DFT results

Compound	Symmetry	Case	Functional	Result	expt.
cubic Li8PoTe3	Pm-3m	-	r2SCAN	mean electron effective mass 0.34 m_e	-
InGaN2	R3m	-1% biaxial strain in the (0001) plane	r2SCAN	energy relative to the unstrained cell 2.943 meV/atom; mean in-plane stress, positive in tension -3.386 GPa	-
BeHgS2	Pmc21	-	AM05	mean electron effective mass 0.19 m_e	-
monoclinic Zr2TiS3H3Cl3	Cm	-	MACE-MPA-0+D3(BJ) (machine-learned potential)	lowest optical phonon at the zone centre (negative if imaginary) 121.0 cm⁻¹	-
monoclinic KRbNa2ZrTe4	P2	-	SG4	volume 42 Å³/atom	-
tetragonal Ti3Pd5	P4/mmm	under biaxial strain of +3% in the (001) plane	HISS	density of states within about 0.2 eV of the Fermi level 0.376 states/eV per atom; energy relative to the unstrained cell 22.05 meV/atom; mean in-plane stress, positive in tension 7.652 GPa	-
trigonal Ge2P2Te5	P-3m1	fixed Ge2As2Te5 cell	r²SCAN+rVV10	mean distance to the nearest neighbour 2.869 Å; mean distance from the P site to its 6 nearest neighbours 2.864 Å	-
trigonal LaCu2InO4	P-3m1	under biaxial strain of +3% in the (0001) plane	r²SCAN+rVV10	energy relative to the unstrained cell 13.37 meV/atom; mean in-plane stress, positive in tension 4.374 GPa	-
tetragonal InP	I4/m	external pressure of 1 GPa	PBEsol	lattice constant a 10.16 Å; lattice constant c 3.224 Å; density 5.819 g/cm³; mean distance to the nearest neighbour 2.558 Å	InP (F-43m) at ambient pressure: density = 4.81 g/cm³
tetragonal K3OCl	P4/mbm	-	LAK	calculated band gap 1.3 eV	-
rhombohedral WRu3Ge4	R3	-	r2SCAN	lattice constant a 6.920 Å; lattice constant c 8.435 Å; density 11.07 g/cm³; mean distance to the nearest neighbour 2.449 Å	-
BaTaNbO6	Cm	-0.75% uniaxial strain along [001]	LDA	energy relative to the unstrained cell 0.384 meV/atom; uniaxial stress, positive in tension -1.143 GPa	-
triclinic CaAuF5	P-1	under biaxial strain of +0.5% in the (001) plane	PBEsol	calculated smallest direct gap 2.544 eV	-
orthorhombic ordered Mg0.2Hg0.8S0.2Te0.8	Imm2	-	r2SCAN	formation energy -0.4 eV/atom	-
tetragonal Sc2CoAg	P4/mmm	-	HSE12s	bulk modulus 82 GPa	-
Hf2Nb4CN5	P3m1	-	HSE06	calculated band gap 0.0 eV	-